Computed values

When one Ar atom in glassy ZrSiO₄ (at one cell's bottleneck, in a ring of 3 Zr, 4 Si and 7 O atoms, centred 1.46 Å from the nearest atom of the undisturbed glass, closest contact Ar to O 2.47 Å) is calculated with r²SCAN on r²SCAN+rVV10 geometries (remark: not checked against measurements; a learned potential made the glass; bonds of the glass change), the gas permeation barrier, taken as the maximum insertion energy along the easiest path through the glass with respect to the free gas is 3.23 eV and the activation energy for diffusion, from the most stable site to the top of the easiest path through the glass is 3.10 eV.

We ran ωB97M-V/C-PCM//B3LYP-D4 on the aqueous cleavage of the Hf-O bond of Hf(OH)3-OZr(OH)3 (a cluster model of doped or mixed HfO2) by H3PO4 (3 further explicit waters, etchant at 1 mol/L, a path on which the metal first binds the new group) (remark: this method missed its lab check; in ωB97M-V/SMD it lies below a neighboring minimum, so is no barrier from that side; a structure keeps a stray imaginary mode; includes the metal's uptake of water; the metal may hold too few waters; forms with a further bridge, which can be much lower, were left out) and found that its G(TS2) − G(separated reactants) for H transfer at 25 °C is -141.7 kJ/mol.

When the gas-phase reaction GaH2(CF3) → GaH + CHF3 is calculated with PBE0-D3(BJ) (remark: not checked against measurements), the entropy of activation at 298 K and 1 bar (one step) is 14 J/(mol K).

When a zinc dopant on an aluminum site paired with a zinc dopant on an aluminum site in corundum (Al₂O₃) (lowest formation energy configuration for each q) is calculated with r2SCAN (remark: not checked against measurements), the V_rel (q = 0) is 8.6 Å3.